Crystal	Case	Method	Remark	Result
CO on GaN(10$\bar{1}$0) with full OH coverage of the top Ga atoms and full H coverage of the top N atoms (one per atom)	coverage 1.01 per nm², intact	HSE06-D3//r2SCAN+rVV10	not checked against measurements; at best metastable, as a reacted form is lower in r2SCAN+rVV10	adsorption energy (negative if bound) -0.23 eV
Ru(EtCp)2 adsorbed on Ru(0001) precovered with 7.5 CO per nm²	1.59 nm² cell	r2SCAN+rVV10//rev-vdW-DF2	the same calculation in rev-vdW-DF2 missed its lab check on clean surfaces	adsorption energy (negative if bound) -2.22 eV; change in adsorption energy from the clean surface (positive if weaker) -0.39 eV
NiCp2 adsorbed on bare monoclinic ZrO2(-111)	coverage 0.75 per nm², intact	ωB97M-V//r2SCAN+rVV10	not checked against measurements	adsorption energy (negative if bound) -1.09 eV
MoCl4 adsorbed on Mo(321) precovered with 16.2 B per nm²	1.11 nm² cell	r2SCAN+rVV10//rev-vdW-DF2	the same calculation in rev-vdW-DF2 missed its lab check on clean surfaces; a pose with a barely broken bond is lower; an adsorbed state may be short-lived; it may split as it lands; the search may have missed a lower arrangement of the layer	adsorption energy (negative if bound) -3.32 eV; change in adsorption energy from the clean surface (positive if weaker) 2.89 eV
AlEt3 adsorbed on hydroxylated β-Ga2O3(010), with 5.8 terminal OH and 5.8 bridging OH per nm²	coverage 0.73 per nm², intact	r2SCAN+rVV10	not checked against measurements; counts from the monomer, though the vapour can be largely dimers	adsorption energy (negative if bound) -1.79 eV
pyridine adsorbed on Si(111), with one F on each top Si atom	coverage 0.87 per nm², intact	ωB97M-V//r2SCAN+rVV10	not checked against measurements; an idealized termination	adsorption energy (negative if bound) -0.44 eV
adsorbed C$_2$H$_6$ on Rh(100)	-	RPBE//rev-vdW-DF2	the same calculation in rev-vdW-DF2 missed its lab check	adsorption energy (negative if bound) 0.21 eV; formation energy (against CH4(g) and H2(g)) 1.04 eV
AlI$_3$ on the Al-precovered (14.3 atoms nm⁻²), Al/Co-terminated CoAl(110) surface	0.91 nm² cell	rev-vdW-DF2	this method missed its lab check on clean surfaces	adsorption energy (negative if bound) -2.75 eV
CoH(PF3)4 adsorbed on Co/Si-terminated CoSi(100) precovered with 3.8 I per nm²	1.56 nm² cell	optB88-vdW//rev-vdW-DF2	the same calculation in rev-vdW-DF2 missed its lab check on clean surfaces; the search may have missed a lower arrangement of the layer	adsorption energy (negative if bound) -0.99 eV; change in adsorption energy from the clean surface (positive if weaker) -0.05 eV
Ru/Si-terminated CsCl-type RuSi(110) precovered with 14.4 Si per nm², with H$_2$O adsorbed	0.97 nm² cell	r2SCAN+rVV10//rev-vdW-DF2	the same calculation in rev-vdW-DF2 missed its lab check on clean surfaces	adsorption energy (negative if bound) -0.22 eV
AsH3 adsorbed on hydroxylated monoclinic HfO2(-111), with 2.3 terminal OH, 2.3 bridging OH and 2.3 H2O per nm²	coverage 0.76 per nm², intact	rev-vdW-DF2//r2SCAN+rVV10	not checked against measurements	adsorption energy (negative if bound) -0.43 eV
CoH(PF3)4 adsorbed on Si-terminated CoSi2(111) precovered with 4.7 I per nm²	1.49 nm² cell	RPBE//rev-vdW-DF2	the same calculation in rev-vdW-DF2 missed its lab check on clean surfaces	adsorption energy (negative if bound) 0.27 eV; change in adsorption energy from the clean surface (positive if weaker) 0.00 eV
octafluorocyclobutane adsorbed on bare hexagonal La2O3(0001)	coverage 0.83 per nm², intact	rev-vdW-DF2//r2SCAN+rVV10	not checked against measurements	adsorption energy (negative if bound) -0.39 eV
W(CH3)6 adsorbed on Si-terminated tetragonal WSi2(112) precovered with 7.2 H per nm²	1.24 nm² cell	rev-vdW-DF2	this method missed its lab check on clean surfaces	adsorption energy (negative if bound) -0.68 eV; change in adsorption energy from the clean surface (positive if weaker) -0.09 eV
atomic F adsorbed on Al/Ru-terminated RuAl(110)	-	r2SCAN+rVV10//rev-vdW-DF2	the same calculation in rev-vdW-DF2 missed its lab check; the slab's lower magnetic state isn't used	adsorption energy (negative if bound) -4.58 eV; formation energy (against HF(g) and H2(g)) -0.91 eV
Si$_2$H$_6$ adsorbed on single-layer WSe$_2$ without a substrate	coverage 0.66 per nm², intact	HSE06-D3//r2SCAN+rVV10	not checked against measurements	adsorption energy (negative if bound) -0.55 eV
SiMe3(NMe2) adsorbed on hydroxylated α-Al2O3(1-102), with 4.1 terminal OH and 4.1 bridging OH per nm²	coverage 0.82 per nm², intact	r2SCAN+rVV10	not checked against measurements	adsorption energy (negative if bound) -0.82 eV
pyridine adsorbed on Ge(100)-(2×1), with one SH and one H on each dimer, and every SH on the same side of the row	coverage 0.78 per nm², intact	RPBE-D3//r2SCAN+rVV10	not checked against measurements; at best metastable, as a reacted form is lower in r2SCAN+rVV10	adsorption energy (negative if bound) -0.56 eV
atomic I adsorbed on Ir(111) precovered with 1.9 (MeCp) per nm²	1.61 nm² cell	RPBE//rev-vdW-DF2	the same calculation in rev-vdW-DF2 missed its lab check on clean surfaces	adsorption energy (negative if bound) -2.05 eV
Ni(dmap)2 adsorbed on Al/Ni-terminated NiAl(110) precovered with 2.4 CH3 per nm²	1.64 nm² cell, dmap: 1-dimethylamino-2-propoxide	rev-vdW-DF2	this method missed its lab check on clean surfaces	adsorption energy (negative if bound) -1.89 eV; change in adsorption energy from the clean surface (positive if weaker) 0.14 eV
Ni(CH$_2$CHCH$_2$)$_2$ on δ-Ni$_2$Si(100) in the b < a < c setting, Ni-terminated, precovered with SiCl (8.6 nm⁻²)	1.05 nm² cell	optB88-vdW//rev-vdW-DF2	the same calculation in rev-vdW-DF2 missed its lab check on clean surfaces; the layer has a lower arrangement that the search missed	adsorption energy (negative if bound) -0.67 eV
AlCl3 adsorbed on Al-terminated γ-TiAl(110) precovered with 8.8 Cl per nm²	1.37 nm² cell	r2SCAN+rVV10//rev-vdW-DF2	the same calculation in rev-vdW-DF2 missed its lab check on clean surfaces; the surface itself rearranges; the layer rearranges into a higher form than its reference, and a lower one may exist; an adsorbed state may be short-lived; the layer has a lower arrangement that the search missed; the search may have missed a lower arrangement of the layer; may include a further rebuilding of the surface; the layer is metastable; the slab's lower magnetic state isn't used	adsorption energy (negative if bound) -1.09 eV; change in adsorption energy from the clean surface (positive if weaker) 1.03 eV
chlorine adatom on Si-terminated IrSi(011) (lattice axes b < a < c) bearing 19.1 preadsorbed Ir atoms per square nanometre	1.57 nm² cell	rev-vdW-DF2	this method missed its lab check on clean surfaces	adsorption energy (negative if bound) -3.36 eV; change in adsorption energy from the clean surface (positive if weaker) 0.28 eV
Hf(NMe2)4 adsorbed on β-Si3N4(10-10) with 4.5 NH2 and 4.5 NH per nm²	coverage 0.76 per nm², intact	RPBE-D3//r2SCAN+rVV10	not checked against measurements	adsorption energy (negative if bound) -1.03 eV